Ag₂HfF₆ (P2₁/c, no. 14) / DFT (r2SCAN) / average partial charge on silver by Bader partitioning: 0.82 e / average partial charge on hafnium by Bader partitioning: 2.90 e / average partial charge on fluorine by Bader partitioning: -0.76 e
TaV₂Rh (Ama2, no. 40) / DFT (r2SCAN) / D(EF) with spin-orbit interaction: 0.52 per eV per atom / cohesive energy with SOC: 5.84 eV/atom
KCoTiSe₃ (P2₁/m, no. 11) / DFT (r2SCAN) / mean Co spin magnetic moment including the spin polarization it induces: 1.77 Bohr magnetons
CsLa₃CBr₆ (C2/m, no. 12) / r2SCAN+SOC / r2SCAN-calculated gap including spin-orbit effects: 0.51 eV